surface-hydroxylated m-ZrO₂(001) (7.5 OH_br/nm²), surface Zr atom (bonded to 6 O, and to Cl of the adsorbate; 1.1 Å below the adsorbate-free surface's top heavy atom) beside the adsorbed product of the step O-H* + AlCl3 → O-AlCl2* + HCl, adsorbed at a surface density of 0.93 × 10¹⁴ per cm² | r²SCAN ΔSCF on r²SCAN+rVV10 geometries (remark: its lab check passed, but had no case like this; its calibration, in a metal, may not carry over; the product may have lower forms; less sure for a transition metal in a compound) | Zr 3d5/2 BE (vs. E_vac of the adsorbate-free surface, one-point calibration to experiment) 186.62 eV